Task: estimate the PBEsol on HSE06 geometries result for the complex formed by a Ta substitutional on Hf and a Mg substitutional on Hf in HfO₂ (Pca2₁, #29) (charge -2, spin 1/2, about C1 symmetry, nucleus: Ta with 7 O at 1.94 to 2.40 Å, part of the defect and with the most spin) (remark: transition-metal guests' couplings missed their lab check; much of the isotropic part may be the PAW potential's error; the PAW potential made test molecules' isotropic parts too large; the electron may be partly the host's own; the orbital term is left out, and may be large; the isotropic part lacks core polarization).
Answer: ¹⁸¹Ta isotropic hyperfine constant a -234 MHz